B2Mg2Rh5Si (space group P4/mbm, no. 127) / r²SCAN / volume-normalised absorption cross-section of a small spherical particle in water over 400–700 nm 16 μm²/μm³ / volume-normalised absorption cross-section of a small spherical particle in water over 700–1350 nm 6.4 μm²/μm³